Computed values

[r2SCAN+rVV10] otherwise adsorbate-free GaP(110) surface, reaction AsHC(CH3)3* → AsH* + H* + CH2C(CH3)2(g) (β-hydride elimination; the group's β H atom goes to a surface P atom that is bonded to its site) at two bonded surface atoms (Ga-AsHC(CH3)3 and P-H), in-plane supercell area 1.25 nm²: H-P bond length of the newly formed bond in the product = 1.42 Å